Calculated properties

Calculations on the point defect V_Bi⁰ (site 1 of 3) in MgBi₄O₈ (space group P1̄) (relative to the pure elements, supercell of 26 atoms) with DFT (r2SCAN) yield a defect formation enthalpy ΔHf of 6.0 eV.
Calculations on a neutral La vacancy (site 1 of 4) in H-type La2Si2O7 (space group P-1) (44-atom cell, from the pure elements) with N12 yield a defect formation enthalpy ΔHf of 14.6 eV.